DFT results

Within all-electron r2SCAN ΔSCF on r2SCAN+rVV10 geometries, an F atom (bonded to P; F-P 1.54 Å; one of 3 alike) of gaseous phosphorus pentafluoride (PF5) (molecule in vacuo) is found to have a ΔBE(F 1s) vs. F bonded to H in HF(g) of 0.93 eV. An F atom (bonded to C, and to Hf of the surface) of intact adsorbed CHF3 on fluorinated monoclinic HfO2(001), with 7.6 bridging F per nm² (coverage 0.95 per nm²) was studied in r2SCAN ΔSCF on r2SCAN+rVV10 geometries (remark: not checked against measurements; one of several forms of this termination; the surface is metastable, as it has a lower form), where its ΔBE(F 1s) vs. F bonded to C in CHF₃(g) equals -0.66 eV, its initial-state contribution to the F 1s core-level shift relative to F bonded to C in gas-phase CHF₃ equals 1.16 eV and its screening contribution to the F 1s binding energy shift with respect to F bound to C in gaseous CHF₃ equals -1.82 eV. Within r2SCAN ΔSCF on r2SCAN+rVV10 geometries, an F atom (in HF, which has no bond to the surface; bonded to H; accepting an H bond from O, donating an H bond to O) of reacted atomic F (turned into HF (with H from the slab, with no bond to the surface)) on hydroxylated α-Al2O3(0001), with 15.3 bridging OH per nm² (coverage 0.73 per nm²) (remark: not checked against measurements; other products may be lower) is found to have a ΔBE(F 1s) vs. F bonded to H in HF(g) of -4.62 eV, an initial-state contribution to the F 1s core-level shift relative to F bonded to H in gas-phase HF of -2.18 eV and a screening contribution to the F 1s binding energy shift with respect to F bound to H in gaseous HF of -2.44 eV.